DFT results

amorphous-phase ZrSiO₄, reaction Si-O + NH3 → Si-NH2 + H-O of one molecule with one Si-O bond, at one 1.67 Å bond picked for a low transition state, with the attacked Si bonded to 4 O, and the leaving O to 1 Si and 2 Zr at angles of 98° and 105° to the bond, at the transition state | r2SCAN+rVV10 (remark: a learned potential made the glass; other bonds change too; a higher saddle may lie on the way) | Bader effective charge of the Si being attacked: 3.20 e | AIM charge on the departing oxygen atom: -1.28 e | Bader charge of the nitrogen from the molecule: -1.57 e | partial charge (Bader) on the transferred H: 0.59 e
glassy SiO_x at x = 1.75 (Si₄₀O₇₀ structural model), reaction Si-Si + NH3 → Si-NH2 + H-Si of one molecule with one Si-Si bond, at one 2.3 Å bond picked for a low product, with the attacked Si bonded to 3 O and 1 Si, and the leaving Si to 3 O and 1 Si at angles of 110°, 110° and 111° to the bond, with the molecule beside it, before it reacts | r2SCAN+rVV10 (remark: the glass is a bond-switching model) | Bader effective charge of the Si being attacked: 2.85 e | AIM charge on the departing silicon atom: 2.07 e | Bader charge of the nitrogen from the molecule: -1.37 e | partial charge (Bader) on the transferred H: 0.45 e
amorphous-phase TiSi₂O₆, reaction Si-O + NH3 → Si-NH2 + H-O of one molecule with one Si-O bond, at one 1.63 Å bond picked as typical, with the attacked Si bonded to 4 O, and the leaving O to 2 Si at an angle of 126° to the bond, before the molecule comes | r2SCAN+rVV10 (remark: a learned potential made the glass) | Bader effective charge of the Si being attacked: 3.25 e | AIM charge on the departing oxygen atom: -1.63 e
organosilica glass (SiCOH) with equimolar CH3 and Si (model composition Si₂₂C₂₂O₃₃H₆₆), reaction Si-O + CH3OH → Si-OCH3 + H-O of one molecule with one Si-O bond, at one 1.64 Å bond picked for a low transition state, with the attacked Si bonded to 3 O and 1 C, and the leaving O to 2 Si at an angle of 127° to the bond, in the product | r2SCAN+rVV10 (remark: the glass is a bond-switching model) | Bader effective charge of the Si being attacked: 3.14 e | AIM charge on the departing oxygen atom: -1.49 e | Bader charge of the oxygen from the molecule: -1.38 e | partial charge (Bader) on the transferred H: 0.65 e
amorphous-phase Na₂Si₂O₅, reaction Si-O + HF → Si-F + H-O of one molecule with one Si-O bond, at one 1.64 Å bond picked as typical, with the attacked Si bonded to 4 O, and the leaving O to 2 Si at an angle of 130° to the bond, before the molecule comes | r2SCAN+rVV10 (remark: a learned potential made the glass) | Bader effective charge of the Si being attacked: 3.23 e | AIM charge on the departing oxygen atom: -1.65 e
porous organosilicate glass (SiCOH) with a CH3:Si ratio of 2:3 (Si₂₇C₁₈O₄₅H₅₄ model), reaction Si-O + CH3OH → Si-OCH3 + H-O of one molecule with one Si-O bond, at one 1.62 Å bond picked as typical, with the attacked Si bonded to 3 O and 1 C, and the leaving O to 2 Si at an angle of 150° to the bond, at the transition state | r2SCAN+rVV10 (remark: the glass is a bond-switching model) | Bader effective charge of the Si being attacked: 3.16 e | AIM charge on the departing oxygen atom: -1.55 e | Bader charge of the oxygen from the molecule: -1.33 e | partial charge (Bader) on the transferred H: 0.66 e
organosilicate glass (SiCOH) with one methyl group to three Si (modelled as Si30C10O55H30), reaction Si-CH3 + HBr → Si-Br + CH4 of one molecule with one Si-CH3 bond, at one 1.84 Å bond picked for a low transition state, with the attacked Si bonded to 3 O and 1 C, and the leaving C to 3 H and 1 Si at angles of 111°, 111° and 111° to the bond, before the molecule comes | r2SCAN+rVV10 (remark: the glass is a bond-switching model) | Bader effective charge of the Si being attacked: 3.16 e | AIM charge on the departing carbon atom: -0.71 e
amorphous-phase Y₂Si₂O₇, reaction Si-O + HF → Si-F + H-O of one molecule with one Si-O bond, at one 1.64 Å bond picked as typical, with the attacked Si bonded to 4 O, and the leaving O to 2 Si at an angle of 134° to the bond, in the product | r2SCAN+rVV10 (remark: a learned potential made the glass) | Bader effective charge of the Si being attacked: 3.23 e | AIM charge on the departing oxygen atom: -1.48 e | Bader charge of the fluorine from the molecule: -0.88 e | partial charge (Bader) on the transferred H: 0.66 e
amorphous fluorinated silicon oxide (SiOF) with 7 at.% fluorine (simulation cell Si₃₆F₈O₆₈), reaction Si-O + HBr → Si-Br + H-O of one molecule with one Si-O bond, at one 1.62 Å bond picked for a low transition state, with the attacked Si bonded to 1 F and 3 O, and the leaving O to 2 Si at an angle of 133° to the bond, at the transition state | r2SCAN+rVV10 (remark: the glass is a bond-switching model) | Bader effective charge of the Si being attacked: 3.18 e | AIM charge on the departing oxygen atom: -1.54 e | Bader charge of the bromine from the molecule: -0.63 e | partial charge (Bader) on the transferred H: 0.65 e
hydrogenated amorphous Si network (H₁₂Si₁₀₈) in which 10% of the atoms are H, reaction Si-Si + CH3OH → Si-OCH3 + H-Si of one molecule with one Si-Si bond, at one 2.36 Å bond picked as typical, with the attacked Si bonded to 4 Si, and the leaving Si to 4 Si at angles of 88°, 102° and 111° to the bond, in the product | r2SCAN+rVV10 (remark: a learned potential made the glass) | Bader effective charge of the Si being attacked: 0.68 e | AIM charge on the departing silicon atom: 0.73 e | Bader charge of the oxygen from the molecule: -1.39 e | partial charge (Bader) on the transferred H: -0.64 e
glassy SiO_x at x = 1.5 (Si₄₄O₆₆ structural model), reaction Si-Si + H2 → Si-H + H-Si of one molecule with one Si-Si bond, at one 2.36 Å bond picked for a low transition state and for a low product, with the attacked Si bonded to 2 O and 2 Si, and the leaving Si to 2 O and 2 Si at angles of 100°, 101° and 108° to the bond, with the molecule beside it, before it reacts | r2SCAN+rVV10 (remark: the glass is a bond-switching model) | Bader effective charge of the Si being attacked: 1.55 e | AIM charge on the departing silicon atom: 1.63 e | net Bader charge on the reacting molecule's attacking H: -0.05 e | partial charge (Bader) on the transferred H: 0.05 e
amorphous-phase Hf₂Si₂O₅N₂, reaction Si-O + HCl → Si-Cl + H-O of one molecule with one Si-O bond, at one 1.6 Å bond picked for a low transition state and for a low product, with the attacked Si bonded to 3 O and 1 N, and the leaving O to 1 Si and 1 Hf at an angle of 137° to the bond, with the molecule beside it, before it reacts | r2SCAN+rVV10 (remark: a learned potential made the glass) | Bader effective charge of the Si being attacked: 3.18 e | AIM charge on the departing oxygen atom: -1.48 e | Bader charge of the chlorine from the molecule: -0.36 e | partial charge (Bader) on the transferred H: 0.37 e